| Crystal | Space group | Theory | Lattice constant a [Å] | Lattice constant c [Å] | Density [g/cm³] | Mean distance to the nearest neighbour [Å] |
|---|---|---|---|---|---|---|
| trigonal Ta$_4$Al$_2$CN | P$\bar{3}$m1, No. 164 | r²SCAN | 3.019 | 14.21 | 11.90 | 2.344 |